MgRh₂ in Fd3̄m
functional: r2SCAN
density of states N(E) averaged over approximately EF ± 0.2 eV: 0.954 states/eV per atom

ZrNbN₂ in P4/mmm
functional: rMS-RPBEl
density of states N(E) averaged over approximately EF ± 0.2 eV: 0.443 states/eV per atom
average band velocity magnitude at EF: 8.414 10⁵ m/s

Ni3Sn in P63/mmc, -2.4% uniaxial strain along [1-100]
functional: HSEsol+SOC
density of states N(E) averaged over approximately EF ± 0.2 eV: 0.308 states/eV per atom
total energy per atom referenced to zero strain: 5.522 meV per atom
uniaxial stress σ (positive in tension): -6.168 GPa

ReAlPb in P4/nmm
functional: r2SCAN
density of states N(E) averaged over approximately EF ± 0.2 eV: 0.561 states/eV per atom

NbSi₄C₂Ge₃ in Imm2
functional: PBEsol
density of states N(E) averaged over approximately EF ± 0.2 eV: 0.446 states/eV per atom

Zr₃Mo in Cmmm
functional: HSE06
density of states N(E) averaged over approximately EF ± 0.2 eV: 0.943 states/eV per atom

rock-salt LaO in Fm-3m, -1.5% biaxial strain in the (001) plane
functional: PBEsol
density of states N(E) averaged over approximately EF ± 0.2 eV: 0.484 states/eV per atom
average band velocity magnitude at EF: 7.206 10⁵ m/s
direction-averaged ωp: 6.836 eV
ab-plane unscreened plasma frequency: 6.878 eV
Drude plasma frequency for light polarized along c: 6.751 eV
ρ0λ averaged over transport directions: 8.401 10⁻¹⁶ Ω m²

ZnIn2 in I4/mcm
functional: PBEsol
density of states N(E) averaged over approximately EF ± 0.2 eV: 0.372 states/eV per atom

Zr₃CN₂ in P3̄m1, same cell size and shape as Ti₃CN₂
functional: mBEEF
density of states N(E) averaged over approximately EF ± 0.2 eV: 0.239 states/eV per atom

TiW in Cmmm
functional: r2SCAN
density of states N(E) averaged over approximately EF ± 0.2 eV: 1.314 states/eV per atom
average band velocity magnitude at EF: 4.154 10⁵ m/s
direction-averaged ωp: 6.843 eV
ρ0λ averaged over transport directions: 5.245 10⁻¹⁶ Ω m²

HfRh₂Cu in P4/mmm
functional: r²SCAN+SOC
density of states N(E) averaged over approximately EF ± 0.2 eV: 0.838 states/eV per atom
average band velocity magnitude at EF: 2.974 10⁵ m/s

Ir7Rh2 in P-31m
functional: HSE06
density of states N(E) averaged over approximately EF ± 0.2 eV: 0.732 states/eV per atom
Hill-averaged shear modulus GH: 239.9 GPa
Hill-averaged Young's modulus: 593.4 GPa
C11: 722.2 GPa
C12: 218.0 GPa
C13: 188.3 GPa

RuRh2Ag in P3m1
functional: PBEsol+SOC
density of states N(E) averaged over approximately EF ± 0.2 eV: 1.376 states/eV per atom

CoAu3 in P4/mmm
functional: optB86b-vdW+SOC
remark: not the ground state
density of states N(E) averaged over approximately EF ± 0.2 eV: 1.026 states/eV per atom
maximum spin magnetic moment on a single atom: 1.803 Bohr magnetons
largest orbital moment magnitude on any atom: 0.080 Bohr magnetons

Co₂HfSi₂ in I4/mmm, applied [100]–[001] shear of +2.4%
functional: LAK
density of states N(E) averaged over approximately EF ± 0.2 eV: 0.387 states/eV per atom

SrZn₃Ag₂ in P6/mmm
functional: r2SCAN
density of states N(E) averaged over approximately EF ± 0.2 eV: 0.445 states/eV per atom
direction-averaged ωp: 6.613 eV
ab-plane unscreened plasma frequency: 6.314 eV
Drude plasma frequency for light polarized along c: 7.173 eV
ρ0λ averaged over transport directions: 10.89 10⁻¹⁶ Ω m²
in-plane ρλ product: 11.44 10⁻¹⁶ Ω m²